N at the Σ5 (210)[001] symmetric tilt grain boundary in fcc Ir, interstitial, 1.21 solute atoms per nm² / r²SCAN / minimum N-Ir distance: 1.96 Å / N solute Bader net charge: -0.90 e / Δδn (normal expansion, relative to clean GB): 0.04 Å